Calculated properties

[r2SCAN meta-GGA] SnSeTe, sheet: mean distance to the closest neighbouring atom = 2.816 Å, vertical height h between the lowest and highest atoms = 3.322 Å, lattice parameter a = 3.985 Å, mean bond length between the Sn site and its 6 nearest neighbours = 2.839 Å
[DFT-LDA] Ru4GeSi3 (R3, no. 146), cell parameters taken from Ni4GeSi3: mean distance to the closest neighbouring atom = 2.317 Å, mean bond length between the Ru site and its 13 nearest neighbours = 2.564 Å
[r2SCAN meta-GGA] Cd2Ge2N3Br3 (R3, no. 146), cell parameters taken from Cd2Ge2N3Cl3: mean distance to the closest neighbouring atom = 2.146 Å, mean bond length between the Br site and its 2 nearest neighbours = 2.566 Å
[DFT (PBEsol)] SnGeO4 (Cmmm, no. 65), +4.5% strain along [100], no Poisson relaxation: mean distance to the closest neighbouring atom = 1.974 Å, shortest Ge–neighbor distance in the first coordination shell = 1.940 Å, first-shell Ge bond distance (max.) = 1.977 Å